First-principles data

* nitrogen-on-oxygen substitutional defect in InGaZnO4 (amorphous, low density, 5.53 g/cm³), O site, original bond lengths 1.98 Å (Zn) and 2.15, 2.40, 2.40 Å (In): HISS (remark: a learned potential made the glass; not checked against measurements, and a related check on crystals missed; one site in one model) transition level (+1/−1) below E_c 0.51 eV, transition level (+1/−1) above E_v 2.93 eV